At the CCSD(T)//ωB97X-D3(BJ) level, the gas-phase dissociative electron attachment e⁻ + HfCl3Br → HfCl2Br + Cl⁻ (remark: not checked against measurements) shows a thermochemical threshold E<sub>th</sub>(0 K) of 1.67 eV.

According to rev-vdW-DF2, Al(CH3CH(CH2)CH3)3 adsorbed on Al/Ni-terminated NiAl(110) precovered with 1.8 (Cp) per nm² (1.64 nm² cell) (remark: an adsorbed state may be short-lived) has a sum of net atomic Bader charges over the adsorbate of -0.14 e, a work function shift upon adsorption of 0.10 eV and a highest harmonic vibrational frequency of the adsorbate of 3002 cm⁻¹.

According to transition-state theory with Eckart tunneling on PBE0-D3(BJ)//ωB97X-D3(BJ), the reaction of TaI<sub>5</sub> with N<sub>2</sub>H<sub>4</sub> to form Ta(NH<sub>2</sub>NH)I<sub>4</sub> and HI in the gas phase (remark: the same calculation in ωB97M-V missed its lab check on rates; overstated, as the saddle lies below the reactants) has a log10 of the high-pressure-limit rate constant (cm³ molecule⁻¹ s⁻¹) at 100 °C of -9.7, a log10 of the high-pressure-limit rate constant (cm³ molecule⁻¹ s⁻¹) at 200 °C of -10.8, a log10 of the high-pressure-limit rate constant (cm³ molecule⁻¹ s⁻¹) at 300 °C of -11.7 and a log10 of the high-pressure-limit rate constant (cm³ molecule⁻¹ s⁻¹) at 400 °C of -12.2.

At the optB88-vdW//rev-vdW-DF2 level, SiH<sub>2</sub>SiH<sub>2</sub>* dissociation to 2 SiH<sub>2</sub>* on the Ni/Si termination of NiSi(111) (remark: the same calculation in rev-vdW-DF2 missed its lab check) shows a forward activation barrier from the adsorbed reactant of 0.23 eV.

According to LDA, HfO<sub>2</sub> (Pca2₁) ((011) film at +3% biaxial strain) (remark: not checked against measurements) has an ε<sub>r</sub>^S (static, mean) of 24.5, a static dielectric constant normal to the film at fixed strain of 24.1, a mean high-frequency relative permittivity of 5.14, a static dielectric constant for E ∥ a (long axis), clamped cell of 21.4, an ε<sub>22</sub>^S (static) of 26.5 and an ε<sub>cc</sub>(0) at fixed strain, c being the polar axis of 25.6.

At the r²SCAN level, H in an interstitial position in HfZrO<sub>4</sub> (HZO) [Pc, #7] (net spin 0 μB at charge +1 and 1 μB at charge 0) (remark: one charge is never the lowest (negative U); from an extrapolated curve; such values missed their lab check) shows a ΔE<sub>rel</sub> at q = 0, initial geometry q = +1 of 1.02 eV and a Huang–Rhys factor in charge state 0, starting from the geometry of charge state +1 of 22.

According to RPBE, F in an interstitial position in Co (cobalt) [Fm-3m, #225] (ferromagnetic, most stable site, F next to 4 Co, F taken from F2 gas) (remark: not checked against measurements) has a solution energy E<sub>sol</sub> excluding zero-point energy of 1.39 eV and an E<sub>sol</sub> (with ZPE) of 1.44 eV.

At the r2SCAN-D4/SMD//B3LYP-D4 level, HF<sub>2</sub>⁻ attack on a GeH(GeH<sub>3</sub>)<sub>2</sub>-SiH<sub>3</sub> cluster representing SiGe with Ge–Si bond rupture in aqueous medium (3 further explicit waters, etchant at 1 mol/L, direct path with no adduct) (remark: this method missed its lab check; the change with temperature is unreliable; ωB97M-V's barriers for Ge and SiGe are far above those from measured etch rates) shows a lg(k/s⁻¹) per bond from Eyring theory at 80 °C and c(etchant) = 1 mol/L of -15.2.

At the HSE06 (partly with r2SCAN force constants) + T-matrix and Boltzmann transport level, interstitial B in wurtzite AlN [P63mc] (charge +1, no free-carrier scattering, 1e20 defects/cm³) (remark: the same calculation in r2SCAN missed its lab check on dopants that give free carriers; the defect's scattering is probably a little low) shows an average phonon-defect scattering rate at 2 THz of 0.60 ns⁻¹, an average phonon-defect scattering rate at 3 THz of 4.1 ns⁻¹, an average phonon-defect scattering rate at 4 THz of 23 ns⁻¹, an average phonon-defect scattering rate at 6 THz of 240 ns⁻¹, an average phonon-defect scattering rate at 8 THz of 130 ns⁻¹ and an average phonon-defect scattering rate at 12 THz of 130 ns⁻¹.

At the rev-vdW-DF2 level, CH<sub>3</sub>CH(O)CH<sub>2</sub>NCH adsorption on Ni-terminated δ-Ni<sub>2</sub>Si(100), axes ordered b < a < c shows an internal C-O bond length of the adsorbate of 1.44 Å.

At the PBEsol (partly with r2SCAN force constants) + T-matrix and Boltzmann transport level, Mg replacing Si in zinc blende GeSi [F-43m, #216] (ordered model, charge -2, no free-carrier scattering) (remark: the same calculation in r2SCAN missed its lab check on dopants that give free carriers; the change in the bonds probably reaches beyond the atoms calculated; the real, disordered material conducts heat much less well) shows a k<sub>L</sub> (300 K, defect conc. 1e17 cm⁻³) of 108 W/mK, a 300 K lattice thermal conductivity at a defect density of 1E18 cm-3 of 102 W/mK, a phonon thermal conductivity at 300 K and a defect density of 1 × 10¹⁹ cm⁻³ of 79.3 W/mK, a phonon thermal conductivity at 300 K and a defect density of 1 × 10²⁰ cm⁻³ of 42.1 W/mK and a lattice part of the thermal conductivity at 300 K with 1 × 10²¹ defects per cm³ of 16.1 W/mK.

According to rev-vdW-DF2, the reaction Ru(cyclo[CH2CHCHCHCHCH])(cymene)* → Ru(cymene)* + cyclo[CH2CHCHCHCHCH]* on Ru(0001) (cymene: p-cymene) (remark: this method missed its lab check; the barrier may be far too high, as the path may not begin at the reactant's lowest pose; no saddle, as the path falls straight to the products) has a top of the proposed energy profile, referenced to the adsorbed reactant of 1.03 eV.